Computed values

1. TiSn₂As₄ (I4̄): r2SCAN+rVV10 volume per atom 26.4 Å3/atom
2. MgB₁₂H₉ (Cm): r2SCAN meta-GGA density 1.05 g cm⁻³, crystal binding energy relative to isolated atoms 4.66 eV per atom
3. TiVMoSe₅ (P3̄): r2SCAN+rVV10 (remark: the magnetic order is undecided) total magnetic moment per atom 0.00 Bohr magnetons per atom
4. AlNbO₃ (C2/m): r2SCAN meta-GGA formation enthalpy -2.89 eV per atom